Calculated properties

Task: estimate the PBEsol+DMFT result for trigonal Pb3HfMn2O9 in No. 164.
Answer: largest lasting moment of a d shell in the paramagnet 2.910 μB and largest instantaneous moment of a d shell 3.109 μB

Task: estimate the PBEsol+DMFT result for Zr2CrMnCo2 in Cmcm (+3% biaxial strain in the (100) plane, other dimensions held).
Answer: largest lasting moment of a d shell in the paramagnet 1.433 μB, largest instantaneous moment of a d shell 2.455 μB and mass enhancement of the quasiparticles 1.927

Q: What does PBEsol+DMFT give for SrCo2GeP in Cm?
A: The largest lasting moment of a d shell in the paramagnet is 0.273 μB, the largest instantaneous moment of a d shell is 1.393 μB and the mass enhancement of the quasiparticles is 1.419.

Q: What does PBEsol+DMFT give for trigonal Cs2LiVI6 in No. 164 (under uniaxial strain of +2% in the [0001] direction)?
A: The largest lasting moment of a d shell in the paramagnet is 2.173 μB and the largest instantaneous moment of a d shell is 2.428 μB.